Calculated properties

Formula  Symmetry  System  Method  Remark  Net moment [μB per atom]
Rh2Ni3(10-11)  R-3m, no. 166  8.9 Å thick layer  HSE06  -  0.9
Co5Sb4  I4/m  -  SOGGA  -  0.2
Tb2O2Te(1 0 1)  I4/mmm, no. 139  3.7 Å thick layer  PBEsol  -  2.4
FeCo2Pt  -  (100) film, about 7 Å thick, with Cu for the outermost Fe  r2SCAN  -  1.4
Zr2TiVTe8  C2/m, no. 12  -  LDA  -  0.1
IrCo4(0 0 1)  I4/mmm, no. 139  8.5 Å thick layer  r2SCAN  -  1.6
LaMoO4  I4_1/amd, no. 141  -  AM05  -  0.2
EuTl3  Pm-3m, no. 221  -  r2SCAN  -  1.8
Fe3Ga  -  thin (10-10)-oriented layer, film thickness ~13 Å  r2SCAN  -  1.9
MnSe(11-20)  P6_3/mmc, no. 194  7.5 Å thick layer  HSE06  not the ground state  2.5
RhNi3  Pmmn  (001) surface, 8.8 Å film  HSE06  doubtful: the run may have ended in a false, metastable or unconverged electronic or spin state  1.0
BaSrNiMoO6  F-43m, no. 216  -  LDA  -  0.2
K2OsBr6  C2/m  (001) surface, 5.9 Å film  r2SCAN  -  0.2
HfVO4  P2_1/c, no. 14  -  HISS  -  0.2
CoPt3Ni4  C2, no. 5  -  PBEsol  doubtful: it relaxed to a cell whose proportions differ from the given one's by over 8%  0.7
Na3CrO4  -  thin (100)-oriented layer, roughly 10 angstroms thick, using the ordered phase's crystallographic axes  r2SCAN  -  0.1